Ir(111) surface with a 1/4 ML (2×2) oxygen overlayer in fcc hollow sites, surface Ir atom (bonded to 9 Ir, and to Cl of the adsorbate; 1.3 Å below the adsorbate-free surface's top heavy atom; one of 3 alike) beside reacted MoOCl4 (split into Cl3MoO (on Ir and O) and Cl (on Ir)), coverage 0.98 × 10¹⁴ cm⁻² | r2SCAN on r2SCAN+rVV10 geometries (remark: other products may be lower) | ground-state q$_{Bader}$(Ir): 0.10 e | net Bader charge of the core-ionized iridium atom, core-hole charge included: -0.07 e | initial-state ΔBE(Ir 4f7/2) range across like atoms (max − min): 0.32 eV